DFT results

WC predicts that a thin film exposing the (100) face of Ti₂ZnAl₃ (around 8 Å in thickness, indices relative to the ordered structure's axes, outermost Al exchanged for Ga) has a near-Fermi-level density of states (DOS, window half-width ≈ 0.2 eV) of 0.635 states/eV per atom.
LDA predicts that the (110) surface of LaYAg2 in Fm-3m (10.4 Å film) has a near-Fermi-level density of states (DOS, window half-width ≈ 0.2 eV) of 1.101 states/eV per atom.
r2SCAN+D3(BJ) predicts that the (100) surface of TiMoCu in P4/nmm (6.2 Å film) has a near-Fermi-level density of states (DOS, window half-width ≈ 0.2 eV) of 1.067 states/eV per atom.
r2SCAN+SOC gives a (001) slab of Y₂Hf₂N₃ in C2/m (5.5 Å thick) a near-Fermi-level density of states (DOS, window half-width ≈ 0.2 eV) of 0.713 states/eV per atom.
PBEsol gives Cs₂TcBr₄I₂ in I4/mmm a near-Fermi-level density of states (DOS, window half-width ≈ 0.2 eV) of 1.325 states/eV per atom, a Hill shear modulus of 6.13 GPa, a Hill-averaged Young's modulus of 15.92 GPa, a single-crystal elastic constant C11 of 21.93 GPa, a single-crystal elastic constant C12 of 7.70 GPa and a single-crystal elastic constant C13 of 11.03 GPa.
PBEsol predicts that LaPtGeSi in P2₁/m (remark: doubtful: it relaxed to a cell whose proportions differ from the given one's by over 8%) has a near-Fermi-level density of states (DOS, window half-width ≈ 0.2 eV) of 0.360 states/eV per atom, a Hill shear modulus of 57.33 GPa, a Hill-averaged Young's modulus of 148.1 GPa, a Poisson's ratio (Voigt–Reuss–Hill average) of 0.291, an isotropic aggregate VP of 4.628 km s⁻¹ and a polycrystalline transverse sound velocity of 2.512 km s⁻¹.
PBEsol gives Rb2RhF6 in P-3m1 a near-Fermi-level density of states (DOS, window half-width ≈ 0.2 eV) of 0.836 states/eV per atom, a spin polarisation in the vicinity of the Fermi level of -98.36 % and a largest atomic spin magnetic moment of 0.586 μ_B.
HSE06 gives the (100) surface of Nb2MnSi2 in P4/mbm (9.5 Å film) (remark: not the ground state) a near-Fermi-level density of states (DOS, window half-width ≈ 0.2 eV) of 0.426 states/eV per atom, a spin polarisation in the vicinity of the Fermi level of 0.49 % and a largest atomic spin magnetic moment of 4.167 μ_B.
HISS gives PdAuNiSn₂ in P3m1 a near-Fermi-level density of states (DOS, window half-width ≈ 0.2 eV) of 0.257 states/eV per atom.
LDA gives a (110) slab of TiV₂Cr in P4/mmm (6.2 Å thick) a near-Fermi-level density of states (DOS, window half-width ≈ 0.2 eV) of 1.396 states/eV per atom.
PBEsol gives a (110) slab of CoPt₃ in Pmmm (8.8 Å thick) a near-Fermi-level density of states (DOS, window half-width ≈ 0.2 eV) of 1.253 states/eV per atom, a spin polarisation in the vicinity of the Fermi level of -27.12 % and a largest atomic spin magnetic moment of 2.063 μ_B.
PBEsol predicts that Zr₂Ni₂Ag in P4/mbm has a near-Fermi-level density of states (DOS, window half-width ≈ 0.2 eV) of 0.746 states/eV per atom, a Hill shear modulus of 55.64 GPa, a Hill-averaged Young's modulus of 148.5 GPa, a single-crystal elastic constant C11 of 219.2 GPa, a single-crystal elastic constant C12 of 105.8 GPa and a single-crystal elastic constant C13 of 126.0 GPa.
r²SCAN gives a (100) slab of LaSnO in P4/nmm (8.1 Å thick) a near-Fermi-level density of states (DOS, window half-width ≈ 0.2 eV) of 0.210 states/eV per atom.
optB86b-vdW predicts that a thin film exposing the (0001) face of RuIr₂Co₂ (ca. 10 Å thick, in the ordered crystal's own setting) has a near-Fermi-level density of states (DOS, window half-width ≈ 0.2 eV) of 1.512 states/eV per atom, a spin polarisation in the vicinity of the Fermi level of -6.10 % and a largest atomic spin magnetic moment of 1.104 μ_B.
r2SCAN+D3(BJ)-ATM predicts that a (112̄0) slab of AgZnGa in P3m1 (8.8 Å thick) has a near-Fermi-level density of states (DOS, window half-width ≈ 0.2 eV) of 0.291 states/eV per atom.
HSE06 predicts that a (010) slab of Ti₂Ta₄Nb in P1̄ (18.3 Å thick) has a near-Fermi-level density of states (DOS, window half-width ≈ 0.2 eV) of 0.972 states/eV per atom.
HSE06 gives Zr₆MoAg in C2/m a near-Fermi-level density of states (DOS, window half-width ≈ 0.2 eV) of 0.822 states/eV per atom.
LDA predicts that the (100) surface of Ir3Zn in Imm2 (6.8 Å film) has a near-Fermi-level density of states (DOS, window half-width ≈ 0.2 eV) of 1.120 states/eV per atom.
PBEsol predicts that a (110) slab of Mo₂Pd₃ in I4/mmm (3.8 Å thick) has a near-Fermi-level density of states (DOS, window half-width ≈ 0.2 eV) of 1.179 states/eV per atom.
LDA predicts that a freestanding sheet of Zr₄Se₃Te₅ in Pm (1 ML) has a near-Fermi-level density of states (DOS, window half-width ≈ 0.2 eV) of 0.226 states/eV per atom.
HSE03 predicts that a (100) film of Y5P4S (about 9 Å thick ({310} on the underlying cubic axes), with La for the outermost Y) has a near-Fermi-level density of states (DOS, window half-width ≈ 0.2 eV) of 0.201 states/eV per atom.
PBEsol predicts that the (110) surface of Au8Sb in I4/mmm (12.6 Å film) has a near-Fermi-level density of states (DOS, window half-width ≈ 0.2 eV) of 0.393 states/eV per atom.
LDA gives BaRh2Ge2 in I4/mmm a near-Fermi-level density of states (DOS, window half-width ≈ 0.2 eV) of 0.281 states/eV per atom.
r²SCAN gives a (112̄0) slab of CoPdNi₂ in R3m (5.1 Å thick) a near-Fermi-level density of states (DOS, window half-width ≈ 0.2 eV) of 0.816 states/eV per atom, a spin polarisation in the vicinity of the Fermi level of -68.36 % and a largest atomic spin magnetic moment of 2.181 μ_B.
HSE06 gives a (010) slab of LaNi₂Zn₅ in Immm (10.8 Å thick) a near-Fermi-level density of states (DOS, window half-width ≈ 0.2 eV) of 0.409 states/eV per atom.
WC predicts that a (110) slab of V₃Mo in Fm3̄m (4.2 Å thick) has a near-Fermi-level density of states (DOS, window half-width ≈ 0.2 eV) of 1.657 states/eV per atom.
PBEsol+SOC predicts that FePd₂Ni₅ in I4/mmm has a near-Fermi-level density of states (DOS, window half-width ≈ 0.2 eV) of 0.935 states/eV per atom, a largest atomic spin magnetic moment of 2.820 μ_B and a largest single-atom μ_orb (magnitude) of 0.050 μ_B.
r²SCAN predicts that a freestanding sheet of HfTa₂Te₆ in C2/m (1 ML) has a near-Fermi-level density of states (DOS, window half-width ≈ 0.2 eV) of 0.606 states/eV per atom.
PBEsol predicts that a (101̄0) slab of CeSn in P6₃/mmc (15.1 Å thick) has a near-Fermi-level density of states (DOS, window half-width ≈ 0.2 eV) of 3.152 states/eV per atom.
LDA gives the (100) surface of Mn2Co3Al in Cmmm (7.9 Å film) a near-Fermi-level density of states (DOS, window half-width ≈ 0.2 eV) of 0.961 states/eV per atom, a spin polarisation in the vicinity of the Fermi level of 13.40 % and a largest atomic spin magnetic moment of 3.073 μ_B.
optB88-vdW gives SnCoGe in F4̄3m a near-Fermi-level density of states (DOS, window half-width ≈ 0.2 eV) of 0.542 states/eV per atom and an avg. Fermi velocity vF of 5.465 10⁵ m/s.
HSE06 predicts that a (112̄0) slab of Co₃Cu in R3̄m (3.7 Å thick) (remark: doubtful: the cells may be in different spin or electronic states, so their differences needn't come from the stated change) has a near-Fermi-level density of states (DOS, window half-width ≈ 0.2 eV) of 0.210 states/eV per atom, a spin polarisation in the vicinity of the Fermi level of -1.96 % and a largest atomic spin magnetic moment of 2.255 μ_B.